Calculations on ordered Ge₀.₁₂₅Si₀.₈₇₅ (R3m) with GFN1-xTB (tight binding) yield a hole conductivity effective mass (directional harmonic mean) of 0.287 mₑ.
Calculations on ordered GaP₀.₅As₀.₅ (Pm) (-1.2% isotropic strain within the (010) plane) with GGA-PBE yield a hole conductivity effective mass (directional harmonic mean) of 0.133 mₑ, an energy relative to the unstrained structure of 3.210 meV/atom and an average of the two in-plane principal stresses (tension taken as positive) of -1.901 GPa.
With GGA-PBEsol, we obtain for an isolated sheet of In₄Ga₂Se₅S (biaxial in-plane strain ε = +1.5%) (remark: doubtful) a hole conductivity effective mass (directional harmonic mean) of 2.878 mₑ.
With GGA-PBEsol, we obtain for Sr₂ZrSnO₆ (I4/m) (remark: doubtful) a hole conductivity effective mass (directional harmonic mean) of 2.369 mₑ.
With WC, we obtain for α-Sr₃P₂O₈ (-1% strain applied along the [11-20] axis) a hole conductivity effective mass (directional harmonic mean) of 1.853 mₑ, an energy relative to the unstrained structure of 0.543 meV/atom and a stress along the uniaxial loading direction (positive for tension) of -1.428 GPa.
Calculations on berlinite AlPO4 (P3121) (+2% biaxial strain in the (0001) plane, other dimensions held) with DFT-LDA (remark: doubtful) yield a hole conductivity effective mass (directional harmonic mean) of 3.781 mₑ.
With mBJ, we obtain for BaHfSi3O9 (P-6c2) (+1.6% biaxial strain in the (0001) plane) (remark: doubtful) a hole conductivity effective mass (directional harmonic mean) of 3.506 mₑ.
Calculations on rutile GeO₂ (+0.5% isotropic strain within the (001) plane) with PBE+D3(BJ)-ATM yield a hole conductivity effective mass (directional harmonic mean) of 1.335 mₑ, an energy relative to the unstrained structure of 0.481 meV/atom and an average of the two in-plane principal stresses (tension taken as positive) of 1.640 GPa.
Calculations on Sc₂InAlN₄ (Pmmm) (pressure: 5 GPa) with GGA-PBEsol yield a hole conductivity effective mass (directional harmonic mean) of 0.406 mₑ.
With GGA-PBEsol, we obtain for ordered W₀.₇₅Mo₀.₂₅O₃ (I4mm) (-1.6% strain applied along the [110] axis) (remark: doubtful) a hole conductivity effective mass (directional harmonic mean) of 1.627 mₑ.
Calculations on La2GeCl2 (R-3m) with rev-vdW-DF2 (remark: doubtful) yield a hole conductivity effective mass (directional harmonic mean) of 0.821 mₑ.
Calculations on GeSi2 (Cm) (at 4 GPa) with AM05 yield a hole conductivity effective mass (directional harmonic mean) of 0.203 mₑ.
With mBJ, we obtain for LaScNb₂O₈ (I-4) (remark: doubtful) a hole conductivity effective mass (directional harmonic mean) of 2.093 mₑ.
With r2SCAN meta-GGA, we obtain for an isolated sheet of ZrPI (biaxial in-plane strain ε = +3%) a hole conductivity effective mass (directional harmonic mean) of 2.425 mₑ, an energy relative to the unstrained structure of 16.78 meV/atom and an average in-plane stress σ_2D (+ tensile, − compressive) of 1.911 N/m.
Calculations on ScAlP2 (P3m1) with rev-vdW-DF2 yield a hole conductivity effective mass (directional harmonic mean) of 2.315 mₑ.
With PBE+D3(BJ), we obtain for Si2GeO6 (C222) (-1% biaxial strain in the (010) plane) (remark: doubtful) a hole conductivity effective mass (directional harmonic mean) of 2.841 mₑ.